{"compound": "2H-WS2", "space_group": "P63/mmc", "system": "I on S's site", "method": "DD-RSH-CAM", "distance from the I atom to its nearest neighbour, W (charge +1) [Å]": 2.71, "displacement of the I atom from the lattice site (charge +1) [Å]": 0.38, "distance from the I atom to its nearest neighbour, W (charge 0) [Å]": 2.75, "displacement of the I atom from the lattice site (charge 0) [Å]": 0.43, "distance from the I atom to its nearest neighbour, W (charge -1) [Å]": 2.83, "displacement of the I atom from the lattice site (charge -1) [Å]": 0.46}